According to MGGAC, a bromine dopant on a tellurium site (site 3 of 4) in GeBi4Te7 (P-3m1) (1 in every 21 substituted) has a theoretical width of the largest electronic gap close to E_F of 1.003 eV and a theoretical E_gap (HOMO-LUMO) of 0.000 eV. As measured, undoped GeBi4Te7 (P-3m1) has a band gap of 0.21 eV (electrical resistivity). At the HSE06 level, a neutral B vacancy in Mg2ZnBN3 (P63/mmc) (42-atom cell) (remark: doubtful) shows a theoretical width of the largest electronic gap close to E_F of 1.438 eV. At the HSE06 level, a neutral aluminum-site vacancy (site 1 of 2) in HgAl2SeTe3 (P1) (35-atom host supercell) (remark: doubtful) shows a theoretical width of the largest electronic gap close to E_F of 0.950 eV and a theoretical E_gap (HOMO-LUMO) of 0.950 eV. At the r2SCAN level, Si7Ge4Sn3 (Cm) shows a theoretical width of the largest electronic gap close to E_F of 0.487 eV and a theoretical E_gap (HOMO-LUMO) of 0.487 eV. At the EV93 level, a ruthenium dopant on a niobium site in monoclinic aluminum niobate (1 in every 6 substituted) shows a theoretical width of the largest electronic gap close to E_F of 0.866 eV and a theoretical E_gap (HOMO-LUMO) of 0.866 eV. At the HSE06 level, a silicon dopant on a gallium site (site 1 of 3) in a sheet of ordered In0.25Ga0.75Se (doped with 5.56% silicon) shows a theoretical width of the largest electronic gap close to E_F of 2.203 eV and a theoretical E_gap (HOMO-LUMO) of 0.000 eV. At the HISS level, a neutral Pb-on-Sn antisite (site 1 of 3) in Pb4Sn3S5Se2 (Cm) (42-atom cell) (remark: doubtful: the cells may differ in a second way, such as a distortion that only some of them made, so their differences needn't come from the stated change) shows a theoretical width of the largest electronic gap close to E_F of 0.506 eV and a theoretical E_gap (HOMO-LUMO) of 0.506 eV. At the HSE06 level, an iron dopant on a copper site in Cu2HgSnTe4 (I-42m) (1 in every 8 substituted) (remark: doubtful: the moment doesn't fit the electron count, so bands are partly filled on this k-mesh) shows a theoretical width of the largest electronic gap close to E_F of 0.285 eV, a theoretical E_gap (HOMO-LUMO) of 0.000 eV, a total magnetic moment per cell of 4 μ_B and a highest spin moment of any atom of 3.559 μ_B. According to BLYP, a tin dopant on an aluminum site (site 2 of 2) in In4GaAl3P8 (Cm) (1 in every 6 substituted) has a theoretical width of the largest electronic gap close to E_F of 1.178 eV and a theoretical E_gap (HOMO-LUMO) of 0.000 eV. At the r2SCAN level, a neutral selenium-on-sulfur antisite (site 1 of 7) in ordered CdS0.875Se0.125 (P3m1) (48-atom host supercell) shows a theoretical width of the largest electronic gap close to E_F of 1.264 eV and a theoretical E_gap (HOMO-LUMO) of 1.264 eV. According to HSE06, a beryllium dopant on an aluminum site (site 1 of 3) in Ga5Al3As7Sb (Pm) (1 in every 6 substituted) has a theoretical width of the largest electronic gap close to E_F of 1.167 eV and a theoretical E_gap (HOMO-LUMO) of 0.000 eV. At the HSE06 level, a neutral selenium-site vacancy (site 1 of 3) in ZnGaAlSe3Te (P1) (35-atom host supercell) shows a theoretical width of the largest electronic gap close to E_F of 2.486 eV and a theoretical E_gap (HOMO-LUMO) of 2.486 eV.